DFT results

crystal & space group & case & theory & remark & result \\
\hline
zinc-blende carborundum & - & Si-site Rh, overall spin moment 0 μB when the defect charge is +1, 1 μB when it is 0 & DD-r²SCAN & such values missed their lab check & vertical emission energy for recombination of a conduction band electron with the defect in charge state +1 0.47 eV; Franck-Condon photoionization energy for electron release from charge 0 1.08 eV; vertical emission energy for radiative hole capture at charge state 0 1.52 eV; vertical absorption energy for exciting a valence band electron to the defect at charge +1 2.13 eV \\
beta-Ga2O3 & C2/m & Al on Ga's site next to a vacancy of O, on the O site with 3 Ga neighbours at a mean 1.91 Å and the Ga site with 6 O neighbours at a mean 2.00 Å, net spin 0 μB at charge +2 and 1 μB at charge +1, in a metastable form at charge +2 & DD-r²SCAN & one charge is never the lowest (negative U); the pair isn't bound at some charges; the host also self-traps holes; such values missed their lab check & vertical emission energy for radiative hole capture at charge state +1 1.92 eV \\